Calculated properties

orthorhombic AlB$_{3}$P$_{4}$ in Imm2 was studied in PBE+D3(BJ), where its volume equals 16.9 Å³/atom. hexagonal Zr$_{2}$InB in P6$_{3}$/mmc was studied in MACE-MPA-0 (machine-learned potential), where its volume equals 19.3 Å³/atom. Within revPBE+D3(BJ), monoclinic MgSnO$_{2}$ in P2$_{1}$/m ([010] axis strained uniaxially by -1%) is found to have a volume of 15.2 Å³/atom. Within PET-MAD-S 1.6 (machine-learned potential), trigonal ordered CuCl$_{0.5}$I$_{0.5}$ in P3m1 is found to have a volume of 23.3 Å³/atom.